First-principles data

At the r2SCAN+rVV10 level, a (100)-oriented surface of trirutile-type nickel tantalate (film thickness 4.7 Å) shows a net magnetization of 0.2 Bohr magnetons per atom.

According to DFT-HSE06, VNbO₄ (space group C2/c) has a cell length a of 6.559 Å, a b of 10.29 Å, a lattice parameter c of 4.860 Å, a ρ of 5.708 g/cc, a mean NN distance of 1.936 Å and an interaxial angle β in the conventional cell of 132.5 °.

According to MACE-MPA-0 (machine-learned potential), Ag₂Cu₃Al (space group P2/m) (remark: without LO-TO splitting) has a top zone-centre optical mode of 288 1/cm.

At the mBEEF level, a neutral interstitial O atom (Oᵢ) in Ba₂SrAu₆ (space group P-31m) (supercell of 27 atoms) (remark: doubtful: the average over energy may be far from the value at the Fermi level itself, and can even change the other way) shows a DOS near EF (about ±0.4 eV) of 0.267 states/eV per atom.

According to DFT-HSE06, AuAg₅ (space group P4/mmm) has a DOS near EF (about ±0.2 eV) of 0.244 states/eV per atom.

According to DFT-HSE06, a (010)-oriented surface of Mg₂Nb₂O₇ (space group C2/m) (film thickness 8.7 Å) has a mean NN distance of 1.871 Å, a film thickness t from the outermost nuclear positions of 7.570 Å and a shortest interatomic distance of 1.806 Å.

According to DFT-r2SCAN, a (001)-oriented surface of Ti₂As (space group I4/mmm) (film thickness 7.0 Å) has a work function Φ of 3.1 eV.

At the DFT-PBEsol level, Ba₈Pt₃Pd₂ (space group C2/m) shows a wavenumber of the lowest-lying optical phonon at the Brillouin zone centre (negative if imaginary) of 27.98 1/cm.

According to r2SCAN+rVV10, a (0001)-oriented surface of Sc₄Pd₂Al (space group R-3m) (film thickness 22.0 Å) has a DOS near EF (about ±0.2 eV) of 0.641 states/eV per atom.

According to r2SCAN+SOC, a nanosheet of Bi₂SbGaTe₆ (remark: doubtful: the cells may differ in a second way, such as a distortion that only some of them made, so their differences needn't come from the stated change) has a calculated largest gap near EF of 0.308 eV.

According to HSE12, a nanosheet of ordered W₀.₂Mo₀.₈S₀.₈Se₁.₂ (space group Cm) (1L) (remark: doubtful) has an electron affinity (EA) of 4.0 eV.

At the DFT-r2SCAN level, the (100) surface of Ga3Al2As5 (space group I-4m2) (6.0 Å film) shows a surface energy of 0.8 J m-2.

According to DFT-HSE06, As-site Sb (SbAs) (site 1 of 2) in B₅N₃As₂ (space group Cm) (substitution level 1/6) (remark: doubtful: it includes the strain energy of another functional's geometry) has a ΔE_sub of 3.3 eV.

At the DFT-HSE06 level, Sn-site Bi (BiSn) in RuAgSn₄ (space group Fmmm) (substitution level 1/16) shows a DOS near EF (about ±0.4 eV) of 0.265 states/eV per atom.

According to DFT-r2SCAN, a (11-20)-oriented surface of BaScIrO₆ (space group P312) (film thickness 10.6 Å) has a net magnetization of 0.1 Bohr magnetons per atom.

According to r2SCAN+SOC, a (110)-oriented surface of Ti₃Ir₂Pt (space group P4/mmm) (film thickness 8.1 Å) (remark: doubtful: it includes the strain energy of another functional's geometry) has a surface energy of 2.3 J m-2.